Simulation summary

We ran GGA-PBEsol on vanadium (V, which isn't a vacancy) on Al's site in B2 RuAl [Pm-3m] (remark: not checked against measurements) and found that its elastic dipole P, with P_ij = P δ_ij (positive for expansion of the host) is -0.6 eV.
When HfO₂:La (6.25 cat%) in the monoclinic P21/c phase with compensating V_O on 1.56% of sites (unstressed, disorder represented by a single Hf₃₀La₂O₆₃ quasirandom cell) is calculated with GGA-PBEsol (remark: not checked against measurements), the calculated E_g (counting any defect levels) is 3.58 eV.
We ran optB88-vdW on rev-vdW-DF2 geometries on an ordered monolayer of the phosphonic acid C8H19O3P (R-PO(OH)2 → RPO3* + H2, R = octyl) on adsorbate-free W(110) surface (4.04 molecules/nm², 2 per cell) (remark: not checked against measurements) and found that its grafting energy per molecule from the vapour onto the ungrafted surface (favourable when negative) is -4.30 eV.
When CH₃I(a) → CH₃(a) + I(a) on the Al-terminated (110) face of Al₃Ta is calculated with harmonic transition-state theory on optB88-vdW//rev-vdW-DF2 (remark: the same calculation in rev-vdW-DF2 missed its lab check on barriers), the log10 k_fwd (s⁻¹) at 200 °C is 7.6, the log10 k_fwd (s⁻¹) at 300 °C is 8.5, the log10 k_fwd (s⁻¹) at 400 °C is 9.1, the log10(k_rev/s⁻¹) at 300 °C, per site at unit coverages is -6.7 and the log10 γ at 300 °C, γ = reaction probability per gas-surface collision is -2.3.
We ran HSE06-D3(BJ)//r²SCAN+rVV10 with a ωB97M-V cluster correction on the etch step (*O)SiF3 + COF2(g) → *OCOF + SiF4(g) (COF2 breaking the last Si-O back bond; once the site has reacted with 2 HF) on (101)-oriented α-cristobalite SiO₂ with 4.9 single surface silanol groups per square nanometer (A_cell = 1.63 nm²) (remark: r2SCAN+rVV10 missed its lab check on barriers) and found that its E(TS) − E(adsorbed reactants) is 2.46 eV, its saddle-point energy relative to the separated-reactant asymptote is 2.15 eV, its energy barrier for the back reaction from the adsorbed product complex is 2.62 eV and its overall activation energy (maximum energy rise from any state to any later state, desorption included) is 2.46 eV.
When an O atom (bonded to 1 Ga and 3 Zn; 3.18 Å from the defect) at an O vacancy holding one H (charge +1; as H on metal; the missing O was bonded to 1 In, 1 Ga and 2 Zn; nearest metals Ga at 1.9 Å, Zn at 2.0 Å, In at 2.5 Å, Zn at 2.6 Å and Zn at 3.3 Å) in a-In–Ga–Zn–O with cation ratio In:Ga:Zn = 1:1:4 is calculated with r²SCAN (remark: not checked against measurements; a learned potential made the glass; without the cell's charged background, about 0.2 eV higher per unit of positive charge; with the core hole its sign may differ), the initial-state chemical shift of the O 1s binding energy from its mean in the defect-free film is 0.80 eV and the initial-state O 1s core-level shift (CLS) from the same atom's binding energy in the pristine structure is 0.12 eV.
We ran r²SCAN+rVV10//rev-vdW-DF2 on the dissociation of adsorbed Al(CH₃)Cl into adsorbed Al(CH₃) and Cl on Rh(111) (remark: this method puts whole depositions too far uphill; the slab's lower magnetic state isn't used) and found that its ΔE of reaction with adsorbates at infinite separation is -0.25 eV.
We ran LAK on r²SCAN geometries on an O atom (bonded to 1 In and 2 Ga; 2.66 Å from the defect) at interstitial H (charge +1; as a hydroxyl; nearest metals Ga at 2.3 Å, In at 2.5 Å, In at 2.5 Å, Ga at 2.7 Å and Ga at 2.9 Å) in amorphous In-Ga oxide (In:Ga = 1:2) (remark: such values missed their lab check; a learned potential made the glass) and found that its C_Q (e²qQ/h) of ¹⁷O is 4.69 MHz.
When gaseous PFBr⁻ (singlet, anion of: bromofluorophosphorus) is calculated with B2GP-PLYP-D3(BJ)//ωB97X-D3(BJ), the ΔE(singlet → triplet) excluding zero-point energy is 0.20 eV.
When the isolated neutral Co–Co diatomic system (lowest-energy state found, with respect to the isolated atoms) is calculated with scalar-relativistic MP2 (remark: not checked against measurements), the pair potential V(r) at r = 0.6 Å is 588.7 eV, the pair potential V(r) at r = 0.7 Å is 321.6 eV, the pair potential V(r) at r = 0.8 Å is 183.8 eV, the pair potential V(r) at r = 0.9 Å is 105.6 eV, the pair potential V(r) at r = 1 Å is 59.37 eV and the pair potential V(r) at r = 2 Å is -0.975 eV.
When an aluminum-site vacancy (VAl) in α-Al₂O₃ (charge +1, spin 1, about C1 symmetry, nucleus: Al with 6 O at 1.82 to 1.98 Å, 1.93 Å from the atom with the most spin) is calculated with DD-PBE0 on HSE06 geometries (remark: the state is in doubt; the isotropic part lacks core polarization), the isotropic component of the aluminum-27 hyperfine interaction is -12.8 MHz and the b(²⁷Al) = (A_∥ − A_iso)/2 is 0.69 MHz.
We ran ωB97X-D3(BJ) on gaseous FeF2(CO)3 (name: tricarbonyldifluoroiron) and found that its zero point energy (ZPE) is 0.644 eV.
We ran r²SCAN-D4/SMD//B3LYP-D4 on the aqueous reaction Si(OH)3(CH3) + HF → SiF(OH)2(CH3) + H2O (undissociated molecules at 1 mol/L in pure water, no explicit solvent) (remark: checked against only a few measurements; the continuum hydrates HF too weakly) and found that its ΔG at 25 °C is -40.9 kJ mol⁻¹.
When C on Si's site next to a vacancy of N in β-Si3N4 [P63/m] (in its lowest form at each charge) is calculated with r²SCAN (remark: the supercell may bias an open shell's anisotropy; not checked against measurements), the rate of change of formation energy with (001) in-plane biaxial tensile strain at charge 0 is 166 meV/%, the strain sensitivity of the defect formation energy under [100] uniaxial tensile stress, signed minimum over orientations (q = 0) is -56 meV/% and the rate of change of the formation energy with uniaxial-stress tensile strain along [100], q = 0, highest value over orientations is 208 meV/%.
We ran LAK on r²SCAN geometries on a Zn atom (neighbours O at 1.89, 1.90 and 1.99 Å; nearest metal In at 3.30 Å; 2.07 Å from the defect) at an O vacancy (charge +2; the missing O was bonded to 1 Ga and 2 Zn; nearest metals Zn at 2.1 Å, Zn at 3.1 Å, Zn at 3.3 Å, Zn at 3.4 Å and In at 3.4 Å) in low-density a-InGaZnO₄ (ρ = 5.24 g/cm³) (remark: such values missed their lab check; a learned potential made the glass; includes a lasting rearrangement of the glass) and found that its electric quadrupole interaction constant C_Q(⁶⁷Zn) is 47.7 MHz and its quadrupolar asymmetry parameter η_Q is 0.57.
When a C atom (bonded to 3 H and C; 2.9 Å above the adsorbate-free surface's top heavy atom) of intact adsorbed acetone on clean C54-TiSi₂(001) (at a coverage of 0.64/nm²) is calculated with r²SCAN+rVV10 (remark: the thin slab distorts; the surface is metastable, as it has a lower form), the bond length d(C-H) is 1.09 Å and the bond length d(C-C) is 1.52 Å.
We ran harmonic transition-state theory on r²SCAN+rVV10//rev-vdW-DF2 on *CH₂C(C)NH₂ → *CH₂CC + *NH₂ on β-Mo₂N(001) (Mo/N-terminated) (remark: the same calculation in rev-vdW-DF2 missed its lab check on barriers; the program warned about an electronic state) and found that its log10 k_fwd (s⁻¹) at 200 °C is 2.8, its log10 k_fwd (s⁻¹) at 300 °C is 4.8, its log10 k_fwd (s⁻¹) at 400 °C is 6.2 and its log10(k_rev/s⁻¹) at 300 °C, per site at unit coverages is 0.1.
When chlorine in an interstitial position (Clᵢ) in cubic N1 Ti1 [Fm3̄m] (Cl_N plus the kicked-out N atom, p_Cl₂ = 1 bar, competing compounds not considered) is calculated with r²SCAN+rVV10 on rescaled r²SCAN geometries (remark: not checked against measurements; the small cell strains the interstitial, raising its energy), the log10 of the chlorine solubility (atoms per host atom) at 100 °C is -118.0, the log10 of the chlorine solubility (atoms per host atom) at 400 °C is -67.2 and the log10 of the chlorine solubility (atoms per host atom) at 800 °C is -43.6.
We ran GGA-PBEsol on wurtzite Al₀.₆₇Sc₀.₃₃N carrying Ca on the cation sublattice at 2.08% site occupancy and O on the anion sublattice at 2.08% site occupancy (unstressed, disorder represented by a single Al₃₁Sc₁₆CaN₄₇O quasirandom cell) and found that its longitudinal wave velocity along the c axis at constant electric displacement is 8.37 km s⁻¹.
When an O atom (bonded to 3 Ga; 2.74 Å from the defect) at interstitial H (charge +1; as a hydroxyl; nearest metals Ga at 2.4 Å, Ga at 2.6 Å, Ga at 2.6 Å, Ga at 3.1 Å and Ga at 3.4 Å) in a-Ga₂O₃ is calculated with LAK on r²SCAN geometries (remark: such values missed their lab check; a learned potential made the glass; includes a lasting rearrangement of the glass), the C_Q (e²qQ/h) of ¹⁷O is 4.50 MHz.
We ran r²SCAN on oxygen vacancy (V_O) in amorphous indium gallium zinc oxide with In:Ga:Zn = 2:3:1 (averaged over O sites with 2 In + 1 Ga neighbours) (remark: a learned potential made the glass; not checked against measurements) and found that its energy offset from the mean O site, q = +2 is -0.01 eV.
We ran GGA-PBEsol on hexagonal La3 Sb5 Zr1 [P6₃/mcm] (at the r2SCAN equilibrium geometry) (remark: without dispersion, so weakly bound layers or chains may lie too far apart) and found that its ρλ along the a axis at constant λ is 60.4 ×10⁻¹⁶ Ω m², its product of bulk resistivity and electron mean free path for current along c, with constant mean free path is 18.7 ×10⁻¹⁶ Ω m² and its ratio λ/⟨σ⟩ of mean free path to direction-averaged conductivity (constant λ) is 34.6 ×10⁻¹⁶ Ω m².
We ran GGA-PBEsol on non-polar orthorhombic (Pbcn) HfO2 with Ge on 18.8% of the cation sites (stress-free, one quasi-random Hf26Ge6O64 cell) (remark: not checked against measurements; the monoclinic phase is strongly distorted) and found that its energy above the monoclinic phase is 40.0 meV per formula unit.
When tungsten on the gallium site with added hydrogen near the interface of a-HfO₂ on a-InGaZnO₄ (distance from interface 1 into the amorphous InGaZnO₄: 2.8 Å) is calculated with r²SCAN (remark: one site in one model; shallow levels aren't counted; includes a wider rearrangement of the stack), the stable charge state q for any E_F in the a-InGaZnO₄ gap is 4 e.